Simulation summary

| formula | functional | momentum relaxation time τ_m for holes [fs] | full-matrix-element hole mobility along the axis where it is largest [cm2/V·s] | hole DOS effective mass from the HSE06 band structure [mₑ] | magnitude of the Seebeck coefficient at a hole concentration of 10¹⁸ cm⁻³ in that model [uV/K] | weighted hole mobility μ(m*_DOS/m_e)^(3/2) [cm2/V·s] | acoustic-phonon share of the inverse hole mobility 1/μ_h (nearest 5%) [%] |
|---|---|---|---|---|---|---|---|
| cubic zinc(II) selenide | PBEsol, with HSE06's band energies | 31 | 81 | 0.99 | 450 | 80 | 5 |